{"compound": "Pt3TaMg2", "space_group": "No. 123", "system": "(1 0 1) surface, 11.1 Å film", "method": "MACE-MPA-0 (machine-learned potential)", "surface energy σ [J/m²]": 1.7}
{"compound": "Zr5ScN6", "space_group": "No. 12", "system": "(0 1 0) surface, 4.8 Å film", "method": "SevenNet-l3i5 (machine-learned potential)", "surface energy σ [J/m²]": 2.5}
{"compound": "Rb2GeClBr3", "space_group": "No. 71", "system": "(1 0 0) surface, 5.2 Å film", "method": "PET-OMat-S (machine-learned potential)", "surface energy σ [J/m²]": 0.1}
{"compound": "ordered Cd0.8Zn0.2S0.8Te0.2", "space_group": "No. 160", "system": "(11-20) surface, 6.2 Å film", "method": "r2SCAN meta-GGA", "surface energy σ [J/m²]": 0.4}
{"compound": "AgAu2Mn", "space_group": "No. 119", "system": "(1 0 0) surface, 8.0 Å film", "method": "DFT-LDA", "remark": "doubtful: it includes the strain energy of another functional's geometry", "surface energy σ [J/m²]": 1.6}
{"compound": "Ga2Au2Sb", "space_group": "No. 194", "system": "(0001) surface, 19.2 Å film", "method": "PBEsol+D3(BJ)", "remark": "doubtful: it includes the strain energy of another functional's geometry", "surface energy σ [J/m²]": 1.2}
{"compound": "D023 Ag3Mg", "system": "(1 0 0) surface, 6.1 Å film", "method": "DFT (PBEsol)", "surface energy σ [J/m²]": 1.1}
{"compound": "Ga3PtSc2YGe2", "space_group": "No. 38", "system": "(0 1 0) surface, 11.9 Å film", "method": "HSE06 hybrid DFT", "remark": "doubtful: it includes the strain energy of another functional's geometry", "surface energy σ [J/m²]": 0.9}
{"compound": "LaBiO3", "space_group": "R-3", "system": "(0001) surface, 9.9 Å film", "method": "MS0", "remark": "doubtful: it includes the strain energy of another functional's geometry", "surface energy σ [J/m²]": 1.0}
{"compound": "Rh4Ir", "space_group": "No. 87", "system": "(1 1 0) surface, 4.2 Å film", "method": "DFT (PBEsol)", "surface energy σ [J/m²]": 3.1}
{"compound": "CoIr2Mo", "space_group": "No. 139", "system": "(1 0 0) surface, 7.6 Å film", "method": "vdW-DF-cx", "remark": "doubtful: it includes the strain energy of another functional's geometry", "surface energy σ [J/m²]": 3.7}
{"compound": "tellurium (Te)", "space_group": "No. 221", "system": "(0 0 1) surface, 9.7 Å film", "method": "r2SCAN meta-GGA", "surface energy σ [J/m²]": 0.2}
{"compound": "Ti2CoS4", "space_group": "No. 12", "system": "(0 0 1) surface, 10.2 Å film", "method": "DFT (PBEsol)", "surface energy σ [J/m²]": 1.7}
{"compound": "BiSrLi", "space_group": "No. 62", "system": "(1 0 0) surface, 8.1 Å film", "method": "HSE06 hybrid DFT", "remark": "doubtful: the cells may differ in a second way, such as a distortion that only some of them made, so their differences needn't come from the stated change", "surface energy σ [J/m²]": 0.7}
{"compound": "NiNb4P", "space_group": "No. 124", "system": "(1 0 1) surface, 5.8 Å film", "method": "r2SCAN meta-GGA", "surface energy σ [J/m²]": 2.4}
{"compound": "Zn4Au5Ge", "space_group": "No. 123", "system": "(1 0 1) surface, 6.3 Å film", "method": "HSE12s", "remark": "doubtful: it includes the strain energy of another functional's geometry", "surface energy σ [J/m²]": 0.8}